* (100)-oriented Rh3Cr surface (space group I4/mmm, tetragonal), d_slab = 7.5 Å: MACE-MPA-0 (machine-learned potential) E_surf 2.27 J/m^2
* IrTaHf2 (space group P4/mmm, tetragonal): rev-vdW-DF2 density of states within about 0.4 eV of the Fermi energy 0.840 states/eV per atom
* Bi2Ge3O9 (space group P63/m), Ni substituting for Ge, 1 in 6: r²SCAN+rVV10 ΔE_sub 4.65 eV
* Mg5PbNb2Ir8 (space group P4/mmm), far pair: mBEEF (remark: doubtful: it includes the strain energy of another functional's geometry) energy change ΔE on forming the pair from isolated defects 0.725 eV